{"compound": "Ca2Au5Al2", "space_group": "P4/mmm", "system": "-0.5% biaxial strain in the (100) plane", "method": "SevenNet-l3i5 (machine-learned potential)", "volume [Å³/atom]": 21.1}
{"compound": "Cd1 Ge1 In1 Te4 Tl1", "space_group": "#23", "method": "MS2", "remark": "doubtful: it includes the strain energy of another functional's geometry", "energy of formation [eV/atom]": -0.18}
{"compound": "Cs4Ca4AsPSb2", "space_group": "Ama2", "method": "DFT (PBEsol)", "remark": "doubtful", "hole mass (harmonic mean over directions) [m_e]": 3.494}
{"compound": "C20H16Br2", "space_group": "#2", "system": "at p = 3 GPa", "method": "rev-vdW-DF2", "theoretical smallest direct gap [eV]": 3.176}